According to PBEsol, TaW4Mo4(1 0 0) (space group I4/mmm) (d_slab = 9.5 Å) has a work function of 4.23 eV. According to BLYP, the (11-20) surface of KRhF6 (space group R-3m) (11.3 Å film) has a work function of 7.49 eV.